Calculated properties

Task: estimate the OFR2 result for K substituting for Ba in BaZrSiO5 (C2/c, #15) (substituted fraction x = 1/4).
Answer: total spin magnetic moment of the cell 1 μB and largest local spin magnetic moment μ_spin 0.140 μB

Task: estimate the r2SCAN+rVV10 result for K substituting for La in LiLa2FeO6 (R-3, #148) (substituted fraction x = 1/8) (remark: not the ground state).
Answer: total spin magnetic moment of the cell 14 μB and largest local spin magnetic moment μ_spin 2.377 μB

Task: estimate the DFT (PBEsol) result for Sn substituting for vanadium (4-fold site) in potassium pentavanadate (P31m, #157) (substituted fraction x = 1/10).
Answer: total spin magnetic moment of the cell 1 μB and largest local spin magnetic moment μ_spin 0.134 μB

Task: estimate the SCAN+rVV10 result for Au substituting for Mn in KMnCO3F (P-6c2, #188) (substituted fraction x = 1/6) (remark: not the ground state).
Answer: total spin magnetic moment of the cell 24 μB and largest local spin magnetic moment μ_spin 4.568 μB

Q: What does r2SCAN meta-GGA give for Ag substituting for Al (site 4 of 4) in kyanite (Al2SiO5) (P-1, #2) (substituted fraction x = 1/8)?
A: The total spin magnetic moment of the cell is 2 μB and the largest local spin magnetic moment μ_spin is 0.853 μB.

Q: What does r2SCAN meta-GGA give for neutral Mn on the Bi site in CaMn2Bi2 (P-3m1, #164) (supercell size: 30 atoms) (remark: doubtful: the moment doesn't fit the electron count, so bands are partly filled on this k-mesh)?
A: The total spin magnetic moment of the cell is 4.25 μB and the largest local spin magnetic moment μ_spin is 4.463 μB.

Task: estimate the TASK result for Mo substituting for Nb in Ag3NbS2Se2 (Cmm2, #35) (substituted fraction x = 1/4).
Answer: total spin magnetic moment of the cell 0.999 μB and largest local spin magnetic moment μ_spin 0.927 μB

Q: What does PBEsol+SOC give for Pb substituting for Ga (site 2 of 2) in GaAlB2N4 (P3m1, #156) (12.5% Pb doping)?
A: The total spin magnetic moment of the cell is 0.999 μB, the largest local spin magnetic moment μ_spin is 0.258 μB and the max. abs. orbital moment on a single atom is 0.000 μB.

Task: estimate the r2SCAN+D4 result for a neutral F self-interstitial in Rb2MgCdF6 (Fm-3m, #225) (supercell size: 30 atoms).
Answer: total spin magnetic moment of the cell 1 μB and largest local spin magnetic moment μ_spin 0.477 μB

Task: estimate the r2SCAN+rVV10 result for Ir substituting for Hf in HfGeO4 (I41/a) (1 in 10).
Answer: total spin magnetic moment of the cell 1 μB and largest local spin magnetic moment μ_spin 0.563 μB

Task: estimate the MS-B86bl result for a neutral Cl vacancy defect in cesium tetrachloroplatinate(II) (P4/mmm, #123) (supercell size: 28 atoms).
Answer: total spin magnetic moment of the cell 0.999 μB and largest local spin magnetic moment μ_spin 0.581 μB

Task: estimate the DFT (PBEsol) result for a neutral As vacancy defect (next to 4 Ga) in InGa3P2As2 (P3m1, #156) (supercell size: 32 atoms) (remark: doubtful).
Answer: total spin magnetic moment of the cell 0.215 μB and largest local spin magnetic moment μ_spin 0.021 μB

Task: estimate the DFT (PBEsol) result for Si substituting for Sb in U3Pd3Sb4 (I-43d, #220) (6.25% Si doping).
Answer: total spin magnetic moment of the cell 23 μB and largest local spin magnetic moment μ_spin 1.921 μB

Q: What does DD-r2SCANH give for Fe substituting for In (site 2 of 3) in In3P2As (P-4m2) (1 in 24) (remark: doubtful: the run may have ended in a false, metastable or unconverged electronic or spin state)?
A: The total spin magnetic moment of the cell is 3 μB and the largest local spin magnetic moment μ_spin is 3.145 μB.

Task: estimate the r2SCAN meta-GGA result for neutral Ta on the Te site (next to 3 Cu and 1 Ta) in Cu6TaVTe8 (P-4m2, #115) (supercell size: 32 atoms).
Answer: total spin magnetic moment of the cell 1.002 μB and largest local spin magnetic moment μ_spin 0.594 μB

Task: estimate the r2SCAN meta-GGA result for a neutral Ga vacancy in NbGaF6 (R-3) (32-atom cell) (remark: doubtful).
Answer: total spin magnetic moment of the cell 1 μB and largest local spin magnetic moment μ_spin 0.155 μB